Calculated properties

DFT (PBEsol) gives BaO6Ru2Sr in #225 ((001) plane strained biaxially by -4.5%) a net magnetic moment μ of 0.00 Bohr magnetons per atom.
revPBE predicts that MnNiRhSn in #216 ((111) plane strained biaxially by +3%) has a net magnetic moment μ of 1.10 Bohr magnetons per atom. In the lab, unstrained MnNiRhSn (L2_1 Heusler, Fm-3m) shows a saturation moment per atom of 1.01 μB.